First-principles data

hexagonal ScWC2 (P63/mmc, #194)
functional: r2SCAN, from the Fermi surface
directionally averaged Drude plasma energy: 4.22 eV

RuAs3 (Im-3)
functional: r2SCAN
shear modulus μ: 55 GPa
Young's modulus: 143 GPa

hexagonal Ni2FeS3 (P-62m, #189)
functional: r2SCAN
net magnetization: 0.00 μB per atom

MnBi (P63/mmc)
functional: r2SCAN
shear modulus μ: 24 GPa
Young's modulus: 64 GPa